DFT results

We ran DFT-HSE06 on the GaP<sub>2</sub>O<sub>6</sub>F(110) surface (space group C2/c, monoclinic) (O-terminated, with PO beneath, from the bulk band edges) and found that its ionization potential is 11.48 eV.